First-principles data

Compound	Space group	Functional	Lowest zone-center optical phonon frequency (negative if imaginary) [1/cm]
NbRu7	Fm-3m	PET-OMat-S (machine-learned potential)	59.39
CaWS4	P2/c	PET-MAD-S 1.6 (machine-learned potential)	69.18